Computed values

- InZnAgS$_{3}$ (P1, #1): DFT-PBEsol (remark: doubtful: it relaxed to a cell whose proportions differ from the given one's by over 8%) volume 22.2 Å³/atom
- Ta2RuCoNi4 (Cmmm): DFT-PBEsol volume 12.3 Å³/atom
- BiInAg (Immm, #71): DFT (r2SCAN) volume 25.0 Å³/atom
- Ga$_{4}$Ag$_{2}$Sc$_{3}$ (C2/m, #12): DFT (r2SCAN) volume 18.2 Å³/atom
- Ni4AgAl5 (P4/mmm): r²SCAN+rVV10 volume 12.5 Å³/atom
- BaSr2CaSb2O (I4mm): DFT-PBEsol volume 30.2 Å³/atom
- CuCo$_{4}$Ti (F$\bar{4}$3m, #216): DFT-PBEsol volume 11.5 Å³/atom
- ordered Zr$_{0.25}$Ti$_{0.75}$Pd$_{3}$ (P$\bar{3}$m1, #164): EAM (force field) volume 16.1 Å³/atom